First-principles data

Ga3AlP2As2 (Amm2), +2.4% uniaxial strain along [010]; r2SCAN; computed minimum direct band gap 1.341 eV
rhombohedral LiS2Sb (No. 166), ε_[11-20] = -1%, uniaxial; PBEsol+D3; average volume per atom 19.5 Å³/atom